DFT (PBEsol) gives In₄SiGeS₂Te₄ in Amm2 a mean distance from Si to its nearest neighbour of 2.307 Å.